Simulation summary

crystal  system  theory  remark  result
a-SiO2 with an OH site density of 4.1 sites/nm²  reaction O-[C3H9Si]* + Ir(acac)3 → O-Ir(acac)2* + [C3H9Si]acac (Ir(acac)3 = tris(acetylacetonato)iridium) at a full inhibitor layer of (dimethylamino)trimethylsilane (bound by SiMe3(NMe2) + H* → SiC3H9* + C2H7N; 2.8 per nm²), A = 1.45 nm², P = 10 Pa  transition-state theory on r2SCAN+rVV10  not checked against measurements; crowded by its periodic images; from a constrained structure, not a true saddle; one patch of a glass that a learned potential made; the final products' energy is unknown; the slab has a lower form; with estimated vibrations  log10 of the net rate per site in s⁻¹, ignoring competing reactions (150 °C) -55.7; log10 of the net rate per site in s⁻¹, ignoring competing reactions (250 °C) -46.0; log10 of the net rate per site in s⁻¹, ignoring competing reactions (350 °C) -39.3
bare W(110)  reaction HfCp2Me2 → Hf(C5H5)2Me* + Me* (HfCp2Me2 = bis(cyclopentadienyl)dimethylhafnium) at a full inhibitor layer of aniline (bound by aniline → C6H6N* + ½ H2; 2.0 per nm²), 1.48 nm² cell, gas at 10 Pa  transition-state theory on r2SCAN+rVV10  not checked against measurements; from a constrained structure, not a true saddle; the product can fall back, so it assumes a further step that takes 1 s; with estimated vibrations  log10 of the net rate per site in s⁻¹, ignoring competing reactions (150 °C) -14.2; log10 of the net rate per site in s⁻¹, ignoring competing reactions (250 °C) -14.6; log10 of the net rate per site in s⁻¹, ignoring competing reactions (350 °C) -14.9
amorphous Si3N4 at coverages of 4.3 NH2/nm² and 4.3 NH/nm² after conversion of one N-H* site to N-MoOF3* by MoOF4 with release of HF  reaction MoOF3* + H2 → MoHOF2* + HF, A = 1.16 nm², P = 10 Pa  transition-state theory on HSE06-D3(BJ)//r2SCAN+rVV10  not checked against measurements; an unconfirmed saddle; its edge-sharing tetrahedra may be unusually reactive; one patch of a glass that a learned potential made; the slab has a lower form; with estimated vibrations  log10 of the net rate per site in s⁻¹, ignoring competing reactions (150 °C) -14.2; log10 of the net rate per site in s⁻¹, ignoring competing reactions (250 °C) -10.7; log10 of the net rate per site in s⁻¹, ignoring competing reactions (350 °C) -8.4; log10 of the net rate per site in s⁻¹, ignoring competing reactions (450 °C) -6.6